Calculated properties

| Crystal | Symmetry | System | lab value | Functional | Remark | Result |
|---|---|---|---|---|---|---|
| HInOS | P2₁/m | - | - | HLE16 | - | computed band gap 2.52 eV |
| CdZn7S6Se2 | P3m1 | - | - | DFT (r2SCAN) | - | formation energy -0.92 eV per atom |
| AgCu₂Mg | P4/mmm | - | - | DFT-PBEsol | - | bulk modulus 107 GPa |
| C₇Si₂Ti₃W₂ | R3m | - | - | r²SCAN+rVV10 | doubtful: it includes the strain energy of another functional's geometry | formation energy -0.03 eV per atom |
| C₂SiTi | P3m1 | - | - | PET-OMat-S (machine-learned potential) | - | bulk modulus 178 GPa |
| wurtzite HgS | P6₃mc | - | HgS (red HgS, P3121): band gap 2.1 eV | HSE06+D3(BJ) | - | computed smallest direct gap 0.491 eV |
| Si₆TaV₂ | C222 | constrained to the TaNb₂Si₆ lattice | - | DFT-PBEsol | - | computed band gap 0.00 eV |
| wurtzite SZn | P6₃mc | - | band gap 3.91 eV (2H, 2 K, gap at Gamma) | vdW-DF3-opt2 | - | computed smallest direct gap 2.010 eV |
| PbSiSnSr₂ | Pm | (010) in-plane biaxial strain of -2.4% | - | DFT-PBEsol | - | volume 29.0 Å³ per atom |
| AlGa₂N₃ | I4̄m2 | +0.8% strain applied along the [110] axis | - | HSE06+BSE | - | refractive index at 589 nm with excitons 2.342 |
| SiCN2 | Pmn21 | - | - | PBEsol+D3 | - | computed band gap 1.49 eV |
| MnO₆Sr₂W | I4/m | - | - | DFT-PBEsol | not the ground state | formation energy -2.52 eV per atom |